Calculated properties

- phenol adsorbed on fluorinated α-Al2O3(0001), with 15.3 bridging F per nm², coverage 0.73 × 10¹⁴ cm⁻², molecular state: r2SCAN+rVV10 shortest nonbonded O···Al distance between adsorbate O and surface Al 3.41 Å